Q: What does PBE give for Ge5SSeTe3 (space group Cm, no. 8) (+3% axial strain along [010] at fixed cross-section)?
A: The avg. NN distance r$_{NN}$ is 2.689 Å, the minimum first-shell distance around Se is 2.636 Å and the longest Se bond length in the first coordination shell is 2.726 Å.